Calculated properties

## Sb2PTe3 (Cm), +1% uniaxial strain along [001]
r2SCAN+D3(BJ) results
remark: doubtful: the cells may differ in a second way, such as a distortion that only some of them made, so their differences needn't come from the stated change
mass per unit volume: 6.032 g cm⁻³
mean NN distance: 2.777 angstrom
shortest center-to-vertex distance in the P coordination polyhedron: 2.528 angstrom
distance from P to its farthest first-shell neighbor: 3.586 angstrom
mean strain normal to the load axis: -0.520 %

## Y3Rh2ZnIn3 (P-62m)
PBEsol results
E_form: -0.7 eV per atom

## FeTe (P63/mmc, hexagonal)
r2SCAN results
density of states within about 0.2 eV of the Fermi energy: 0.852 states/eV per atom
average Fermi velocity: 3.579 10⁵ m/s
spin polarization near the Fermi level: -42.65 %
largest local spin magnetic moment μ_spin: 2.846 μB
measured: FeTe (P4/nmm): ordered moment = 2.3 μB (for Fe, approximate)

## Ba2WCuO6 (I4/mmm)
HSE06 results
total magnetic moment per atom: 0.1 μB/atom